Calculated properties

rhombohedral lithium tantalate in R3c, #161 (LiNbO3-type structure, in biaxial tension in (0001), equal strains in the plane, free along its normal) was studied in r²SCAN (remark: past the first instability in r2SCAN), where its separation of the lithium–oxygen neighbours most extended by the load when biaxially strained by 8% equals 2.420 Å and its separation of the lithium–oxygen neighbours most extended by the load when biaxially strained by 10% equals 2.615 Å.